Simulation summary

- PbSnS$_{2}$ in R$\bar{3}$m: PBE enthalpy of formation -0.53 eV/atom
- ordered Sc$_{0.5}$Al$_{0.5}$N in P3m1: LAK calculated bandgap energy 3.37 eV
- BaPbRu$_{2}$O$_{6}$ in P4/nbm: PBEsol enthalpy of formation -1.41 eV/atom
- In$_{6}$NP$_{3}$Sb$_{2}$ in P3m1: MACE-MPA-0 (machine-learned potential) frequency of the lowest Γ-point optical mode (negative values denote imaginary frequencies) 20.08 cm-1
- Fe$_{3}$CoB$_{4}$ in Pm, +1% uniaxial strain parallel to [001]: PBE average volume per atom 7.9 Å³/atom
- SrMgS$_{2}$ in R$\bar{3}$m, -1% uniaxial strain parallel to [11$\bar{2}$0]: PET-MAD-S 1.6 (machine-learned potential) frequency of the lowest Γ-point optical mode (negative values denote imaginary frequencies) 134.9 cm-1
- Ga4Sb3P in P-43m: r2SCAN Poisson's ratio (Voigt–Reuss–Hill average) 0.236, hardness (Vickers, empirical estimate) 5.932 GPa, longitudinal sound velocity v$_{l}$ (polycrystalline) 4.631 km s⁻¹, transverse elastic wave velocity in the polycrystal 2.723 km s⁻¹, elastic-constant Debye temperature T$_{D}$ 301.6 K
- double perovskite MgBa$_{2}$TeO$_{6}$: LAK average volume per atom 13.7 Å³/atom